First-principles data

CuCoMnO4 (C2221, no. 20); r2SCAN+U; copper electric field gradient (Vzz): -20.4 ×10²¹ V/m²; asymmetry parameter of the electric field gradient at Cu: 0.18; magnitude of the Cu quadrupole coupling constant: 109 MHz; position of the highest-frequency peak in the copper NQR spectrum: 54.7 MHz; manganese electric field gradient (Vzz): 1.92 ×10²¹ V/m²; asymmetry parameter of the electric field gradient at Mn: 0.97
NiRuZnAl (F-43m); r2SCAN; electronic density of states at the Fermi level N(EF): 0.35 per eV per atom
MgAgAs (Pnma, no. 62); r2SCAN; Ag 4d electron count per atom (filled states): 9.9; band center ε_4d − EF of occupied Ag states: -5.43 eV; As 4s electron count per atom (filled states): 1.8; band center ε_4s − EF of occupied As states: -11.48 eV; As 4p electron count per atom (filled states): 4.7; band center ε_4p − EF of occupied As states: -3.39 eV
BaMg2Ga4Al (R-3m, no. 166); r2SCAN; interband contribution to ε2 at 3 eV: 12; interband contribution to ε2 at 5 eV: 2.9
Ca3YZr2N6 (C2/m); r2SCAN; rigidity modulus: 101 GPa; elastic modulus (E): 249 GPa; Poisson ratio: 0.23; crystallographic density Dx: 4.76 g cm⁻³; incompressibility K: 155 GPa; Ranganathan–Ostoja-Starzewski anisotropy index: 0.06
ScMgAg (P-62m, no. 189); r2SCAN; color coordinate L*: 82; CIELAB a*: 1; colour coordinate b*: 8; CIE 1976 a,b chroma: 8
Ca4CuAu (C2/c, no. 15); r2SCAN; electronic density of states at the Fermi level N(EF): 0.69 per eV per atom
Y3MgAgAu2Al2 (Amm2, no. 38); r2SCAN; rigidity modulus: 36.9 GPa; elastic modulus (E): 97.0 GPa; Poisson ratio: 0.31; crystallographic density Dx: 7.25 g cm⁻³; incompressibility K: 86.9 GPa; Ranganathan–Ostoja-Starzewski anisotropy index: 1.5
Nb6Mo5Mn (Immm); r2SCAN; electronic density of states at the Fermi level N(EF): 0.63 per eV per atom
Sr3Ag4Al4 (I-43m, no. 217); r2SCAN; Ag 4d electron count per atom (filled states): 9.8; band center ε_4d − EF of occupied Ag states: -5.54 eV; Al 3p electron count per atom (filled states): 2.8; band center ε_3p − EF of occupied Al states: -2.69 eV
Ca3Pd7Ga4 (C2/m, no. 12); r2SCAN; electronic density of states at the Fermi level N(EF): 0.27 per eV per atom
BiCuSe2 (Pnma); r2SCAN shifted to the HSE06 gap + spin-orbit coupling; calculated E_onset − Eg: 0.15 eV; photon energy at which the direct absorption coefficient reaches 10 μm⁻¹: 1.21 eV; absorption coefficient at 589 nm from direct transitions: 46 per μm; ideal PCE at 0.5 μm absorber thickness (direct transitions only): 24.4 %
AgPb2Br5 (C2/c, no. 15); r2SCAN+rVV10; normalized first moment of the occupied Br 4p projected density of states about the VBM: -2.66 eV
PuHfF7 (P21, no. 4); r2SCAN+U; volume: 16.8 Å³/atom
LaIn2Ge (P4mm); r2SCAN; La 5d electron count per atom (filled states): 2.2; band center ε_5d − EF of occupied La states: -2.21 eV; La 4f electron count per atom (filled states): 0.2; band center ε_4f − EF of occupied La states: -1.45 eV; In 5s electron count per atom (filled states): 1.1; band center ε_5s − EF of occupied In states: -5.22 eV
Y2Au2In (P4/mbm, no. 127); r2SCAN; elastic constant C11: 127 GPa; elastic constant C12: 73.3 GPa; elastic constant C13: 72.2 GPa; elastic constant C33: 115 GPa; elastic constant C44: 46.8 GPa; elastic constant C66: 41.4 GPa
Ba2SrPt4Sb3 (P-4m2); r2SCAN+rVV10; interband contribution to ε2 at 3 eV: 10; interband contribution to ε2 at 5 eV: 7.3
TaNb2Si6 (C222, no. 21); r2SCAN; color coordinate L*: 77; CIELAB a*: -3; colour coordinate b*: -2; CIE 1976 a,b chroma: 4
Li5OsO6 (C2/m, no. 12); r2SCAN; calculated band gap: 0.19 eV
La2IrPtZn (P4/nmm); r2SCAN; real part of the dielectric constant at a wavelength of 633 nm: 0.19; imaginary permittivity ε″ at 633 nm: 23
Ti4Zn5Ga (C2/m); r2SCAN; maximum integrated spin magnetization within an atomic sphere: 0.82 μB
Bi-IV (Cmce); r2SCAN+rVV10; N(EF) with SOC: 0.51 per eV per atom
Ir6In5B2 (P-62m); r2SCAN; average Ir Bader charge: -0.74 e; average In Bader charge: 0.80 e; average B Bader charge: 0.23 e
C18H18O6Zn (C2, no. 5); r2SCAN+rVV10; average electron effective mass: 5.20 m₀